DFT results

Q: What does GGA-PBE give for the point defect Bi_Se (6-fold site) in a sheet of LiSbSe2 (1 out of 16) (remark: doubtful)?
A: The WF is 4.4 eV.

Q: What does GGA-PBEsol give for the point defect Al_Ga (site 1 of 2) in TiAl3-type TaGa3 (1 out of 27)?
A: The energy of substitution is 0.0 eV.

Task: estimate the GGA-PBE result for Ta4SiC3 (Pm-3m).
Answer: mass per unit volume 12.90 g cm⁻³, mean NN distance 2.332 Å, mean separation ⟨d⟩ between carbon and its 6 closest neighbors 2.332 Å and mean separation ⟨d⟩ between silicon and its 6 closest neighbors 2.332 Å

Q: What does GGA-PBE give for the point defect Si_Ti in Hf3TiO8 (P-43m) (1 out of 4)?
A: The a-axis length is 5.064 Å, the average bond length at the dopant site (4 nearest neighbors) is 1.685 Å and the relative change in mean atomic volume is -0.609 %.